## InGaZnO4 (amorphous, quench rate = 3 K/ps), Zn atom (bonded to 4 O; 3.38 Å from the defect) at interstitial H (charge -1; as a hydroxyl; nearest metals Zn at 2.2 Å, In at 2.6 Å, Ga at 2.6 Å, In at 2.7 Å and In at 2.8 Å)
r2SCAN results
remark: not checked against measurements; a learned potential made the glass; metals trap two of the electrons, and in HSE06 such forms are almost never as stable as charge +1; includes a lasting rearrangement of the glass; without the cell's charged background, about 0.2 eV higher per unit of positive charge; with the core hole its sign may differ
initial-state Zn 1s binding-energy shift (relative to its element's mean in the defect-free film): 0.20 eV
initial-state Zn 1s binding-energy shift (relative to the same atom without the defect): 0.18 eV

## gas-phase reaction MoF5(SMe) → MoF5 + SMe
ωB97M(2)//PBE0-D3(BJ) results
remark: not checked against measurements
bond dissociation enthalpy at 298 K: 138.8 kJ/mol

## the reaction AlBr3* → AlBr2* + Br* on Mo(110)
harmonic transition-state theory on optB88-vdW//rev-vdW-DF2 results
remark: the same calculation in rev-vdW-DF2 missed its lab check on barriers; the barrier may be too low, as DFT didn't follow the whole path; no saddle, as the path falls straight to the products; a reactant or product has no intact minimum
log10 of the backward rate constant in s⁻¹ (300 °C, per site at unit coverages): 8.4

## model native oxide of Cu: Cu2O(100), bridging OH coverage 5.6 per nm², reaction OH* + H2 → H* + H2O, slab cell with a surface area of 1.43 nm²
r2SCAN+rVV10 results
zero-point correction to the transition-state energy (relative to the separated reactants): 0.09 eV

## 4H-SiC (space group P63mc), vacancy of Si, 4H polytype, charge -1, spin 3/2, on the hexagonal site of Si, about C3v symmetry, nucleus: C with 4 Si at 1.88 to 1.90 Å, 2.96 Å from the atom with the most spin, mean of 3 alike
r2SCAN on HSE06 geometries results
net spin on the atom (in its Voronoi cell): 0.029 electrons

## reaction SiHOH* → OH* + SiH* on Mo/Si-terminated tetragonal MoSi2(110)
r2SCAN+rVV10//rev-vdW-DF2 results
remark: not checked against measurements
reaction energy (each species adsorbed separately): 0.18 eV

## adsorbate-free Ru (0001) facet, Si atom (bonded to N and 3 C) of intact adsorbed SiMe3(NMe2), adsorbed at a surface density of 0.99 × 10¹⁴ per cm²
r2SCAN on r2SCAN+rVV10 geometries results
remark: the hole is probably overscreened in this small cell
Bader charge of Si (with the core hole, counting its charge): 2.05 e
adsorbate's gain of Bader electrons with the core hole (which overstates the charge transfer): 0.43

## Cl at the Σ3 (112)[1-10] symmetric tilt grain boundary in fcc Cu, substituting for Cu 2.5 Å from the boundary plane, one solute atom per 0.63 nm²
r2SCAN results
remark: this method missed its lab check
segregation energy from a substitutional site in bulk Cu (negative if bound): -0.42 eV

## a-In–Ga–Zn–O with cation ratio In:Ga:Zn = 1:1:4, Zn atom (bonded to 4 O; 3.95 Å from the defect) at an O vacancy holding one H (charge -1; as H on metal; the missing O was bonded to 2 Ga and 1 Zn; nearest metals Ga at 1.8 Å, Zn at 1.9 Å, Ga at 2.7 Å, Ga at 3.1 Å and Ga at 3.4 Å)
HSE06 on r2SCAN geometries results
remark: such values missed their lab check; a learned potential made the glass; it may ionize in a larger cell; metals trap two of the electrons, and in HSE06 such forms are almost never as stable as charge +1; the sign means little, as η is near 1
quadrupole coupling C_Q of ⁶⁷Zn: -13.0 MHz

## amorphous gallium zinc oxide with an atomic Ga:Zn ratio of 1:5, H that isn't a hydroxyl's at an O vacancy holding one H (charge 0; with one electron trapped on metals)
HSE06 on r2SCAN geometries results
remark: not checked against measurements; a learned potential made the glass; such forms are almost never the stable ones; some sites may ionize in a larger cell; some sites aren't minima in HSE06
isotropic ¹H hyperfine coupling (mean over 11 sites): 50 MHz
isotropic ¹H hyperfine coupling (lowest of 11 sites): 4 MHz
isotropic ¹H hyperfine coupling (highest of 11 sites): 205 MHz
scatter (1σ) of the isotropic ¹H hyperfine coupling (over 11 sites): 58 MHz

## dissociation of FeCl2(CO)2⁺ into FeCl2(CO)⁺ and CO in the gas phase
ωB97M-V//ωB97X-D3(BJ) results
remark: not checked against measurements; a ground state's spin is unsure
dissociation energy at 0 K: 0.99 eV

## brookite TiO2:Ge (3 Ge_Ti in 8 f.u.), one quasi-random structure, cell and atomic positions fully optimized
r2SCAN+rVV10 results
remark: this method missed its lab check; these methods wrongly put other TiO2 phases below rutile; the brookite cell's phonons weren't tested
energy relative to the rutile phase: 36.0 meV per formula unit

## thermal ALD of Ir on Ir(111) from IrH(CO)4, then N2O, doses: 10 Pa for 2 s then 100 Pa for 10 s, with 5 s purges
a mean-field microkinetic model on rev-vdW-DF2 (worse than guessing on published processes) results
remark: this model missed its lab check; the model has no sink for the precursor's carbon, so any that stays limits growth; unlimited, CVD-like growth from an endless supply of gas
net Ir growth per cycle (100 °C): 6.0 atoms/nm²
net Ir growth per cycle (200 °C): 1800 atoms/nm²
net Ir growth per cycle (300 °C): 120000 atoms/nm²

## α-cristobalite SiO2 (101) with silanol number αOH = 4.9 nm⁻² (single silanols), Hf atom (in C2H7HfO2S; bonded to 2 O and S, and to 2 O of the surface) of the adsorbed product of the step O-Hf(OMe)3* + H2S → O-Hf(OMe)2(SH)* + MeOH (earlier: Hf(OMe)4 monomer binds at O-H and loses OMe as MeOH), adsorbed at a surface density of 0.61 × 10¹⁴ per cm²
HSE06 ΔSCF on r2SCAN+rVV10 geometries results
remark: its lab check passed, but had no case like this; its calibration, in a metal, may not carry over; the product may have lower forms; less sure for a transition metal in a compound
core-level Hf 4f7/2 binding energy (from the vacuum level of the adsorbate-free surface, calibrated to one measured line): 22.22 eV

## a-In–Ga–Zn–O with cation ratio In:Ga:Zn = 5:1:6, O atom (bonded to 4 In; 2.32 Å from the defect) at interstitial H (charge +1; as a hydroxyl; nearest metals Zn at 2.3 Å, Zn at 2.5 Å, In at 2.5 Å, In at 2.7 Å and In at 2.9 Å)
r2SCAN results
remark: such values missed their lab check; a learned potential made the glass
quadrupole coupling C_Q of ¹⁷O: 1.79 MHz
field-gradient asymmetry η: 0.88

## Ta-doped Pd(111) (one substitutional Ta in the topmost layer)
rev-vdW-DF2 results
remark: this method missed its lab check on pure metals
substitution energy (Ta taken from solid Ta, Pd returned to solid Pd): -2.29 eV
segregation energy (from the like site 4.5 Å deep, negative if this site is favored): 0.87 eV

## RhAl (space group Pm-3m), Rh-site Co (CoRh)
RPBE + defect scattering theory results
remark: not checked against measurements; it's magnetic in only some functionals
residual resistivity in the dilute limit: 0.918 μΩ cm per at.%

## monoclinic Ga2O3, vacancy-N pair (VO–NO), charge 0, spin 1/2, on the O site with 3 Ga at a mean 1.91 Å and the O site with 4 Ga at a mean 2.01 Å, about Cs symmetry, nucleus: O with 3 Ga at 1.84 to 1.96 Å, 3.52 Å from the atom with the most spin, mean of 2 alike
HSE06 results
remark: this charge is never the stable one
net p spin on the atom (in its PAW sphere): 0.007 electrons

## Si0.5Ge0.5(100)-(2×1):H surface (one H on each dimer atom) with 0.8 O per nm² then adsorbed, reaction O(g) → O(surface), A = 1.23 nm² per surface cell
rev-vdW-DF2//r2SCAN+rVV10 results
remark: r2SCAN+rVV10 missed its lab check on metals; a rebuilt layer, which a real surface needn't reach; one random arrangement of the alloy
mean reaction energy (from zero up to this coverage): -6.53 eV

## the reaction Al(EtCp)Cl2* → AlCl2* + (EtCp)* on Al-terminated RuAl(100)
rev-vdW-DF2 results
remark: this method puts whole depositions too far uphill
reaction energy (each species adsorbed separately): 0.42 eV

## amorphous HfO2 with 6.7 OH per 100 Å² of surface, reaction OH* + tBuCOOH → O2CtBu* + H2O (tBuCOOH = pivalic acid), cell footprint 1.19 nm², gas pressure set to 10 Pa
transition-state theory on r2SCAN+rVV10 results
remark: not checked against measurements; an upper limit; one patch of a glass that a learned potential made; other bonds change too; with estimated vibrations
Arrhenius activation energy of desorption of the gaseous product (250 °C): 1.17 eV
log10 of the prefactor of desorption of the gaseous product in s⁻¹ (250 °C): 16.1
log10 of the rate constant of desorption of the gaseous product in s⁻¹ (250 °C): 4.8

## hydroxylated MgO(111), with 13.1 bridging OH per nm², band of the umbrella of CH3 bonded to Si (3 modes per cell) at the reacting site after the step O-H* + SiMe3(NMe2) → O-SiMe3* + HNMe2, 0.9 nm² cell
PBEsol results
remark: not checked against measurements; the product may have lower forms; rough, from few k-points
infrared intensity (per cell, summed over both in-plane directions): 100 km/mol

## SnO2(110) (rutile, fluorinated, F coverage 9.3 nm⁻²), reaction Sn* + 4 F* + SiH4(g) → Sn vacancy + SnHF3(g) + SiH3F(g) at a top Sn atom (originally bonded to 5 O and 1 F), A = 1.29 nm² per surface cell
RPBE//r2SCAN+rVV10 results
remark: r2SCAN+rVV10 missed its lab check on which materials etch; sensitive to the slab's thickness
overall reaction energy per atom removed: 1.74 eV

## the gas-phase dissociation SiHFBrI → SiHFI + Br
PBE0-D3(BJ)//ωB97X-D3(BJ) results
remark: not checked against measurements
bond dissociation energy at 0 K: 3.92 eV